Computed values

| formula | symmetry | system | method | remark | result |
|---|---|---|---|---|---|
| cubic lanthana | Ia$\bar{3}$, cubic | Al$_\text{La}$, Wyckoff position 24d, coordinated by 6 O at an average distance of 2.45 Å | DD-RSH-CAM | - | shortest Al–O separation, defect charge +2 1.79 angstrom; displacement of Al from the lattice site in charge state +2 0.66 angstrom; shortest Al–O separation, defect charge 0 1.85 angstrom; displacement of Al from the lattice site in charge state 0 0.31 angstrom; shortest Al–O separation, defect charge -1 1.80 angstrom; displacement of Al from the lattice site in charge state -1 0.80 angstrom |
| the aqueous reaction HOCl + GeH(GeH3)3 → HCl + GeH(GeH3)2(OGeH3) | - | undissociated molecules at 1 mol/L in pure water, no explicit solvent | PBE0-D3(BJ)/SMD//B3LYP-D4 | checked against only a few measurements | free energy of reaction ΔG$_r$ (T = 25 °C) -235.7 kJ mol⁻¹ |
| Ge(100)-(2×1), with one SH and one H on each dimer, and every SH on the same side of the row | - | etch step (*Ge)2(*GeH)Ge(SH) + HCl(g) → (*Ge)(*GeH)GeCl(SH) + *GeH (HCl breaking the Ge-Ge back bond), at a site where one Ge atom starts bonded to S at 2.26, Ge at 2.45, Ge at 2.46, Ge at 2.50 Å, 1.28 nm² cell | transition-state theory on r²SCAN+rVV10 | this method missed its lab check on barriers; a lower path may exist | log10 of the gas-surface reaction rate per open site in s⁻¹ at 1 Torr and 25 °C, gas phase as the initial state -13.7; log10 of the gas-surface reaction rate per open site in s⁻¹ at 1 Torr and 250 °C, gas phase as the initial state -6.6; log10 of the gas-surface reaction rate per open site in s⁻¹ at 1 Torr and 600 °C, gas phase as the initial state -2.7; log10 of the kinetic constant in s⁻¹ for the adsorbed molecule passing over the barrier at 25 °C -8.5; log10 of the kinetic constant in s⁻¹ for the adsorbed molecule passing over the barrier at 250 °C 0.7; log10 of the kinetic constant in s⁻¹ for the adsorbed molecule passing over the barrier at 600 °C 5.6 |
| SiGe etching by aqueous HF$_2$⁻ plus NH$_4$⁺ (cluster SiH(GeH$_3$)(OH)-GeH$_3$, Si-Ge bond broken) | - | 3 additional explicit water molecules, 1 M preassociated etchant, associative pathway | r²SCAN-D4/SMD//B3LYP-D4 | this method missed its lab check | ΔG of the reactant complex vs. separated reactants (25 °C) 18.0 kJ mol⁻¹; Gibbs energy of activation Δ‡G for TS1 measured from the isolated reactants (formation of the Si-F bond, 25 °C) 52.5 kJ mol⁻¹; Gibbs free energy at 25 °C of adduct intermediate Int1 referenced to the infinitely separated reactants 30.3 kJ mol⁻¹; G(TS2) − G(separated reactants) for the Si–Ge bond-breaking step at 25 °C 52.0 kJ mol⁻¹; Gibbs energy of the 2nd intermediate with respect to the infinitely separated reactants at 25 °C (bond ruptured, new group attached to the centre) 36.9 kJ mol⁻¹; Gibbs free energy of TS3 (3 H transfers) relative to the separated reactants at 25 °C 31.9 kJ mol⁻¹ |
| C dangling bond (backed by three C) with added H near the interface of SiO2 on diamond(111) | - | 0.9 Å into the diamond from interface 2 | HISS | one site in one model; a lower structure may be missing; not checked against measurements | dissociation energy for release of a free H atom, defect charge q = 0 in both initial and final states 4.53 eV; binding energy (positive if bound) relative to a free H atom (Fermi level at the VBM of diamond) 4.40 eV; binding energy (positive if bound) relative to a free H atom (Fermi level at mid-gap of diamond) 4.53 eV; binding energy (positive if bound) relative to a free H atom (Fermi level at the CBM of diamond) 2.25 eV |
| a-InGaZnO (In:Ga:Zn = 1:2:1) | - | O atom (bonded to 1 In and 2 Ga; 3.81 Å from the defect) at an O vacancy (charge +2; the missing O was bonded to 2 Ga and 1 Zn; nearest metals Zn at 2.1 Å, Ga at 2.3 Å, Ga at 2.9 Å, Ga at 3.0 Å and Zn at 3.7 Å) | r2SCAN | such values missed their lab check; a learned potential made the glass | ¹⁷O QCC (C_Q) 5.84 MHz; η$_Q$ 0.15 |
| α-quartz silica | - | V$_\text{O}$–H$_\text{i}$ complex, net magnetization 1 μB (q = 0), 0 μB (q = -1), metastable geometry for q = 0 | HISS | one charge is never the lowest (negative U); this method missed its lab check | acceptor ionization energy (0/-) 5.94 eV; (0/-) charge transition level below the CBM 3.04 eV |
| (0001) GaN capped with Al$_2$O$_3$ | - | N atom (bonded to 1 N at 1.52 Å and 3 Ga at 2.02 to 2.10 Å; 1.6 Å from the defect's centre; 6.4 Å into the GaN from the interface at the N face (000-1) of GaN) at a Ga vacancy (charge +3; 6.1 Å into the GaN from the interface at the Ga face (0001) of GaN) in a stack | HSE06 | one small model of the interface; the glass has partly ordered; atoms move off their sites | ground-state intrinsic atomic orbital charge q$_{IAO}$ of N -0.55 e |